We ran optB88-vdW//rev-vdW-DF2 on the reaction HCl* + O* → OH* + Cl* on Al/Cu-terminated θ-CuAl2(101) (remark: not checked against measurements) and found that its Δ$_r$E for separately adsorbed species is -0.72 eV. When the bond scission of adsorbed SiH$_2$F that gives SiHF* and H* on platinum (111) is calculated with r2SCAN+rVV10//rev-vdW-DF2 (remark: not checked against measurements), the Δ$_r$E for separately adsorbed species is -1.32 eV. When HCl* + O* → OH* + Cl* on Ti$_5$Si$_3$ (0001), mixed Si–Ti terminated surface is calculated with r2SCAN+rVV10//rev-vdW-DF2 (remark: not checked against measurements; run without spin, with rev-vdW-DF2's change with spin added; the program warned about an electronic state; an adsorbed atom has sunk below the surface), the Δ$_r$E for separately adsorbed species is -1.37 eV. When the reaction Al(acac)(CH3)* → Al(CH3)* + acac* on Al-terminated NiAl(100) (acac: acetylacetonate) is calculated with rev-vdW-DF2 (remark: this method puts whole depositions too far uphill), the Δ$_r$E for separately adsorbed species is 0.06 eV. When the reaction Hf-O + HBr → Hf-Br + H-O of one molecule with one Hf-O bond in non-crystalline Hf$_2$Si$_2$O$_5$N$_2$ (at one 2.01 Å bond chosen for its low-energy transition state, attacked Hf coordinated by 5 O and 1 N, leaving O by 1 Si and 2 Hf at 94° and 162° to that bond) is calculated with rev-vdW-DF2 on r2SCAN+rVV10 geometries (remark: the same calculation in r2SCAN+rVV10 missed its lab check on reaction energies; a learned potential made the glass; other bonds change too; the search is unsure in glasses with a metal; the molecule falls apart with no barrier), the Δ$_r$E relative to the infinitely separated molecule and glass, negative if exoergic is 0.30 eV. We ran RPBE//r2SCAN+rVV10 on the reaction O-H* + O-SiH2(NEt2)* → (O)2SiH2* + HNEt2 (later ligand exchange; following O-H* + SiH2(NEt2)2 → O-SiH2(NEt2)* + HNEt2; the grafted Si is bonded to one O of the surface) on Si(100)-(2×1), with one OH and one H on each dimer, and every OH on the same side of the row (1.18 nm² cell) (remark: not checked against measurements; may be largely strain) and found that its energy of reaction including desorption of the gaseous product is -0.51 eV, its reaction energy to the bound products, pre-desorption is -0.29 eV and its desorption energy of the gas-phase product is -0.22 eV. When the reaction Al(CH3)3* + RuF5* → Al(CH3)3F* + RuF4* on Al/Ru-terminated RuAl(110) is calculated with optB88-vdW//rev-vdW-DF2 (remark: this method puts whole depositions too far uphill; a bond is so stretched that an adsorbate may be little more than its pieces), the Δ$_r$E for separately adsorbed species is -0.95 eV. When dissociative splitting of H$_2$(ads) to 2 H(ads) over Al-terminated Ni$_2$Al$_3$ (10-11) is calculated with optB88-vdW//rev-vdW-DF2 (remark: not checked against measurements), the Δ$_r$E for separately adsorbed species is -0.87 eV. We ran r2SCAN+rVV10//rev-vdW-DF2 on the reaction N(CH3)3* → CH3N(CH2)CH3* + H* on Al-terminated D023-ZrAl3(110) (remark: not checked against measurements) and found that its Δ$_r$E for separately adsorbed species is -0.20 eV. We ran rev-vdW-DF2//r2SCAN+rVV10 on the ligand transfer Cl* + Sn(acac)2 → acac* + SnCl(acac), which hands acac to a top Cu atom (originally bonded to 3 Cl) on (110) surface of CuCl (1.60 nm² supercell) (remark: not checked against measurements; the product has a lower form; the whole slab distorted, so it may not be the real surface) and found that its energy of reaction between the separated reactants and the separated products is 0.86 eV and its product desorption energy is 1.21 eV. When the cleavage of SiH$_3$Cl* into SiH$_2$Cl* and H* on the (100) face of Co/Si-terminated CoSi predosed with 2.6 acac per square nanometre (1.56 nm² cell, acac: acetylacetonate) is calculated with r2SCAN+rVV10//rev-vdW-DF2 (remark: not checked against measurements; the slab's lower magnetic state isn't used), the Δ$_r$E for separately adsorbed species is -0.53 eV. When the reaction HCl(g) → Cl* + H* (dissociative adsorption; Cl goes to the In adatom and H to the In rest atom) at an adatom and the nearest rest atom (bare In and bare In) on In-adatom-stabilized clean InN(0001)-(2×2) surface (1.30 nm² supercell) is calculated with HSE06-D3(BJ)//r2SCAN+rVV10 (remark: not checked against measurements; its electronic state is in doubt; the path was followed in a higher electronic state), the reaction energy relative to the separated reactants is -1.80 eV. When the reaction SiH3SiH* → SiH3* + SiH* on Mo/Si-terminated tetragonal MoSi2(110) is calculated with RPBE//rev-vdW-DF2 (remark: not checked against measurements), the Δ$_r$E for separately adsorbed species is 0.10 eV. When the reaction SbH* → Sb* + H* (decomposition of an adsorbed fragment; the group's H moves to a surface Ge atom that is three or more bonds from its site) bridging neighbouring atoms of two dimers in one row (Ge and Ge) on otherwise bare Ge(001)-(2×1) (2.56 nm² supercell) is calculated with HSE06-D3(BJ)//r2SCAN+rVV10 (remark: not checked against measurements), the reaction energy is -0.34 eV. We ran r2SCAN+rVV10//rev-vdW-DF2 on the dissociation of adsorbed HI into adsorbed H and I on Ru(0001) with 2.0 preadsorbed CH$_2$CHCHCH$_2$ per nm² (supercell area of 1.02 nm²) (remark: not checked against measurements) and found that its Δ$_r$E for separately adsorbed species is -2.62 eV. When the etch step (*O)SiF3 + CH3F(g) → *OCH3 + SiF4(g) (CH3F breaking the last Si-O back bond; once the site has reacted with 1 HF) on F-terminated α-quartz SiO$_2$(0001) (9.7 F/nm²) (cell area 1.44 nm²) is calculated with rev-vdW-DF2//r2SCAN+rVV10 (remark: not checked against measurements; other bonds change too), the net energy change from isolated reactants to isolated products is -0.23 eV, the E(adsorbed products) − E(separated reactants) is -0.38 eV and the desorption energy of the gas-phase product is 0.15 eV. When the reaction Si-H + H2S → Si-SH + H2 of one molecule with one Si-H bond in hydrogenated amorphous silicon, with 10% H (modelled as H12Si108) (at one 1.5 Å bond picked for a low product, with the attacked Si bonded to 1 H and 3 Si, and the leaving H to 1 Si) is calculated with r2SCAN on r2SCAN+rVV10 geometries (remark: the same calculation in r2SCAN+rVV10 missed its lab check on reaction energies; a learned potential made the glass; some cells of the glass have a lower form), the ΔE$_r$ (free gas + empty glass → reacted glass + free gaseous byproduct, < 0 if favorable) is -0.43 eV. We ran RPBE//rev-vdW-DF2 on the surface reaction NH$_3$(ads) + O(ads) → NH$_2$(ads) + OH(ads) on Si-terminated HfSi(210) (lattice parameters b < c < a) (remark: not checked against measurements) and found that its Δ$_r$E for separately adsorbed species is 0.92 eV. We ran r2SCAN+rVV10//rev-vdW-DF2 on the surface reaction CH$_3$C(CH$_3$)CH$_3$_ad → CH$_3$C(CH$_2$)CH$_3$_ad + H_ad on Si-terminated WSi$_2$(112) (tetragonal phase) in the presence of 7.2 coadsorbed N per nm² (supercell area of 1.24 nm²) (remark: not checked against measurements; the surface itself rearranges) and found that its Δ$_r$E for separately adsorbed species is 0.36 eV. We ran optB88-vdW//rev-vdW-DF2 on the bond-breaking step N$_2$O* → N$_2$* + oxygen adatom on molybdenum (110) with a preadsorbed C$_6$H$_6$ density of 1.7 nm⁻² (supercell area of 1.75 nm²) (remark: not checked against measurements; an adsorbed state may be short-lived; it may split as it lands) and found that its Δ$_r$E for separately adsorbed species is -3.19 eV. We ran HSE06-D3(BJ)//r2SCAN+rVV10 on the ligand transfer F* + TiCl4 → Cl* + TiFCl3, which hands Cl to a top Al atom (originally bonded to 3 O and 3 F; already with 1 Cl in place of as many F) on fluorine-passivated α-Al$_2$O$_3$(0001) with 15.3 fluorine atoms per nm² (1.37 nm² supercell) (remark: not checked against measurements; a surface atom is also pulled from its site) and found that its reaction energy to the adsorbed products, referenced to the separated reactants, excluding desorption is 1.50 eV. When *CHC(C)NH$_2$ → *CHC(C)NH + *H on the Co/Si-terminated CoSi$_2$(110) facet is calculated with r2SCAN+rVV10//rev-vdW-DF2 (remark: not checked against measurements), the Δ$_r$E for separately adsorbed species is -0.58 eV. When the elementary step Al(CH$_3$)$_3$Cl* → Al(CH$_3$)$_2$Cl* + CH$_3$* over Al/Cu-terminated η2-CuAl(001) with lattice axes ordered b < c < a is calculated with rev-vdW-DF2 (remark: this method puts whole depositions too far uphill), the Δ$_r$E for separately adsorbed species is -0.71 eV. We ran rev-vdW-DF2 on r2SCAN+rVV10 geometries on the reaction Si-N + HCl → Si-Cl + H-N of one molecule with one Si-N bond in silicon-rich hydrogenated amorphous silicon nitride (SiN:H) with 13% H (modelled as Si52N56H16) (at one 1.71 Å bond picked as typical, with the attacked Si bonded to 4 N, and the leaving N to 3 Si at angles of 105° and 117° to the bond) (remark: the same calculation in r2SCAN+rVV10 missed its lab check on reaction energies; the glass is a bond-switching model; the attacked bond doesn't fully break) and found that its Δ$_r$E relative to the infinitely separated molecule and glass, negative if exoergic is 0.95 eV. We ran optB88-vdW//rev-vdW-DF2 on the reaction H2O* → OH* + H* on Ir(211) precovered with 1.6 (Cp) per nm² (1.82 nm² cell) (remark: not checked against measurements) and found that its Δ$_r$E for separately adsorbed species is -0.68 eV. When the reaction HfH(cyclo[CCHCHCHCH])(NH)Cl* → HfH(cyclo[CCHCHCHCH])(NH)* + Cl* on Hf/N-terminated HfN(100) is calculated with optB88-vdW//rev-vdW-DF2 (remark: this method puts whole depositions too far uphill), the Δ$_r$E for separately adsorbed species is 0.02 eV. When the etch step (*Ge)GeCl3 + *Ge-Cl → *Ge + *Ge + GeCl4(g) (GeCl4 leaving, with a neighbour's Cl; once the site has reacted with 2 Cl2) on Si$_{0.5}$Ge$_{0.5}$(100)-2×1 capped with one Cl per dimer atom (initial bonded neighbors of one Ge at the site: Cl 2.17 Å, Cl 2.17 Å, Cl 2.18 Å, Ge 2.57 Å, 1.22 nm² slab cell) is calculated with r2SCAN+rVV10 (remark: this method missed its lab check on desorption; includes the strain of a crowded layer; one random arrangement of the alloy), the ΔE$_{rxn}$ including desorption of the products is -0.21 eV and the product desorption energy is 0.27 eV. When the reaction AsHC(CH3)3* → AsH* + H* + CH2C(CH3)2(g) (β-hydride elimination; the group's β H atom goes to a surface P atom that is bonded to its site) at two bonded surface atoms (Ga-AsHC(CH3)3 and P-H) on otherwise clean (110)-oriented GaP surface (1.25 nm² supercell) is calculated with rev-vdW-DF2//r2SCAN+rVV10 (remark: not checked against measurements), the energy change of reaction, final state = separated products is 2.12 eV, the reaction energy ΔE before by-product desorption, products adsorbed is 1.64 eV and the desorption energy of the gaseous product is 0.48 eV. We ran rev-vdW-DF2//r2SCAN+rVV10 on the etch step PF3(g) → F (on 1 Si) + PF2 (on 1 N and 1 Si) (PF3 breaking its P-F bond) on pristine β-Si$_3$N$_4$(0001) (cell area 1.50 nm²) (remark: not checked against measurements; the surface is metastable, as it has a lower form) and found that its reaction energy from separated reactants to product is -4.20 eV. We ran ωB97M-V//r2SCAN+rVV10 on the ligand transfer F* + In(CH3)3 → CH3* + InF(CH3)2, which hands CH3 to a top Sc atom (originally bonded to 5 F) on (100) ScF$_3$ at the fivefold site (1.62 nm² supercell) (remark: not checked against measurements; the product has a lower form) and found that its energy of reaction between the separated reactants and the separated products is 1.97 eV. When the etch step *OH + *OH → *O + H2O(g) (H2O forming from OH and a neighbouring OH; once the site has reacted with 2 HCl) on bare monoclinic ZrO2(-111) (1.33 nm² cell) is calculated with r2SCAN+rVV10 (remark: not checked against measurements; the initial surface may have a lower form), the ΔE$_{rxn}$ including desorption of the products is 2.86 eV and the E$_{rxn}$ to the adsorbed product state is 0.83 eV. We ran rev-vdW-DF2 on SiH$_3$Cl* dissociation to SiH$_3$* + Cl* on the (110) face of Si-terminated Mo$_3$Si carrying 3.0 CO per nm² (supercell area of 1.35 nm²) (remark: not checked against measurements) and found that its Δ$_r$E for separately adsorbed species is 0.01 eV.